First-principles data

NiAgTe$_{2}$ (R$\bar{3}$m) by HSE06 (remark: doubtful: it includes the strain energy of another functional's geometry) → E$_{form}$ -0.13 eV atom⁻¹
Bi$_{3}$Au$_{6}$Te$_{2}$Se (Cm) by r²SCAN → E$_{form}$ -0.04 eV atom⁻¹
SnGe3Si6 (I-4m2) by MACE-MPA-0 (machine-learned potential) → E$_{form}$ 0.07 eV atom⁻¹
Be$_{4}$MgSSe$_{4}$ (I$\bar{4}$m2) by r²SCAN → E$_{form}$ -1.05 eV atom⁻¹
Ga$_{3}$Ru$_{2}$ (I4/mmm) by SevenNet-l3i5 (machine-learned potential) → E$_{form}$ -0.30 eV atom⁻¹
Zn$_{2}$SrRbKSe$_{4}$ (Cm) by r2SCAN+D4 (remark: doubtful: it includes the strain energy of another functional's geometry) → E$_{form}$ -1.37 eV atom⁻¹
ordered InSb$_{0.25}$P$_{0.75}$ (Cm) by r²SCAN → E$_{form}$ -0.29 eV atom⁻¹
ZnRuBaGe$_{2}$ (I$\bar{4}$m2) by r2SCAN-L → E$_{form}$ -0.35 eV atom⁻¹
NbHf$_{3}$C$_{4}$ (Pm$\bar{3}$m) by PET-OMAD-S (machine-learned potential) → E$_{form}$ -0.94 eV atom⁻¹
AlIn$_{5}$As$_{6}$ (Pmm2) by PET-OMAD-S (machine-learned potential) → E$_{form}$ -0.23 eV atom⁻¹
GeS$_{2}$O$_{8}$ (C2/m) by rVV10 → E$_{form}$ -1.24 eV atom⁻¹
Cu$_{3}$YLa$_{2}$O$_{6}$ (C2/m) by r²SCAN → E$_{form}$ -2.52 eV atom⁻¹
AlV$_{2}$ (Cmcm) by r²SCAN → E$_{form}$ -0.20 eV atom⁻¹
ordered MnS$_{0.75}$Se$_{0.25}$ (Cm) by HSE06 (remark: not the ground state) → E$_{form}$ -1.11 eV atom⁻¹
HgSiF$_{6}$ (R$\bar{3}$) by vdW-DF2 → E$_{form}$ -2.56 eV atom⁻¹
Lu$_{4}$Se$_{3}$O$_{4}$ (Amm2) by r2SCAN+D3(BJ)-ATM → E$_{form}$ -3.07 eV atom⁻¹